First-principles data

With r2SCAN, we obtain for CaPtTeO₆ in P312 a conduction-band polaron mass of 6.0 m_e and an effective mass of the hole polaron of 6.9 m_e.
Calculations on Zr₅Mn₄Pd in P4/mmm with r²SCAN + spin-orbit coupling yield a magnetic anisotropy energy density of 0.32 MJ/m³ and a magnetocrystalline anisotropy energy of 0.094 meV per magnetic atom.
Calculations on a W atom occupying a Sb lattice site in AgGeSbO₅ in C2/c (in the growth that favours it most) with r²SCAN with HSE06 band edges (remark: further charges may be stable) yield a formation energy at the VBM for charge state +1 of -0.70 eV and a formation energy at the VBM for charge state 0 of 1.37 eV.
Calculations on AgHfO(PO4) in C2/c (at 300 K) with r2SCAN yield a Γ_4ph as a percentage of Γ_total for heat-carrying phonons of 19.
With r²SCAN+rVV10, we obtain for P21/m Nb2Se3(10-1) on P-62m Pd2Si(10-10) a work of separation (WoS) of 0.96 J m⁻², a shortest interfacial contact distance of 2.48 angstrom and a work function of Nb₂Se₃ minus that of Pd₂Si of 0.16 eV.
With GW (G₀W₀@r²SCAN), we obtain for 2-manganese tetraphosphide a calculated band gap of 0.8 eV. As measured, MnP4 (monoclinic 8-layer (8L), C2/c) has a band gap of 0.28 eV (single crystal, thermal gap, twice the resistivity activation energy, resistivity vs temperature).
With r²SCAN + spin-orbit coupling, we obtain for ZnFeIrO₆ in P3̄1c a m_orb(Fe) for M ∥ [103] of 0.005 Bohr magnetons, a m_orb(Ir) for M ∥ [103] of -0.017 Bohr magnetons, a m_orb(O) for M ∥ [103] of 0.007 Bohr magnetons, a m_orb(Fe) for M ∥ [120] of 0.002 Bohr magnetons, a m_orb(Ir) for M ∥ [120] of 0.017 Bohr magnetons and a m_orb(O) for M ∥ [120] of 0.007 Bohr magnetons.
With r²SCAN + spin-orbit coupling, we obtain for BiCuP₂Se₆ in R3̄ (remark: The undoped crystal's own electrons and holes change the coefficient by 10 μV/K or more up to 10¹⁸ per cm³ at 900 K, and the second set's often at heavier doping and lower temperature too. Those values hang on the gap, and on giving electrons and holes the same relaxation time. r2SCAN usually makes a gap too narrow) a Seebeck coefficient at zero doping and 600 K with 1/τ(E) ∝ DOS(E) of -971 μV/K.